First-principles data

- AgLaTe2 (P21/c): r²SCAN+rVV10 compression modulus 47 GPa
- HZO (P21/c): DFT-r2SCAN theoretical density 8.28 g cm⁻³, decomposition energy (negative if stable) 15 meV per atom, cohesive energy E_c 7.67 eV per atom
- rutile hafnium oxide: r²SCAN+U theoretical bandgap energy 4.53 eV; vs lab value: HfO2 (phase not stated): band gap 5.8 eV (approximate value)
- PbSn2WSe5 (Pc): HSE06+D3 formation energy from the elements -0.53 eV per atom
- Ca6Co4Li2Mg2MnO32Si8Y (P1): DFT-r2SCAN (remark: the magnetic order is undecided) magnetic moment per atom 0.14 μB/atom
- CsGaSe2-mC16: r²SCAN+rVV10, without spin-orbit coupling, over all directions conduction-band effective mass 0.74 m_0
- Ca7O32RbReW7 (P2): r²SCANh formation energy from the elements -2.72 eV per atom
- O6TiTl8 (R-3), (10-10) facet: r²SCAN+rVV10 (remark: perhaps lowered by a distortion) surface energy 0.34 J/m^2